Simulation summary

crystal  space group  system  functional  result
alpha-quartz silica  P3_221  substitutional carbon impurity at the oxygen site complexed with the potassium interstitial, C1-symmetric defect with net charge +1  RPBE at r2SCAN's lattice  mean distance from C to 2 Si neighbours (for the defect's C) 1.825 Å
zinc-blende SiGe  F-43m  carbon interstitial, an ordered alloy, charge 0, C2v symmetry  HSE06 at r2SCAN's lattice  mean distance from C to 2 Si neighbours (for the defect's C, 64-site cell, one k-point) 1.786 Å